| crystal | symmetry | system | functional | density of states within about 0.4 eV of the Fermi level [states/eV per atom] |
|---|---|---|---|---|
| La8AuZn2 | P-1 | neutral Zn vacancy, 33-atom cell | hybrid DFT (HSE06) | 0.946 |
| CdSn6ZnO8 | Pm | - | HISS | 0.093 |